TaNb2C3 (I4/mmm)
functional: DFT-PBE
density of states within about 0.2 eV of the Fermi level: 0.295 states/eV per atom

Au (Fm-3m), (111) surface, 11.8 Å film
functional: DFT (r2SCAN)
density of states within about 0.2 eV of the Fermi level: 0.291 states/eV per atom

ordered Hf$_{0.5}$Ti$_{0.5}$Ge (Pmma, orthorhombic), $\mathrm{Zr_{Hf}}$, 25% Zr doping
functional: DFT-PBEsol
density of states within about 0.4 eV of the Fermi level: 0.534 states/eV per atom

antiperovskite La3InN (Pm-3m)
functional: WC
density of states within about 0.4 eV of the Fermi level: 0.510 states/eV per atom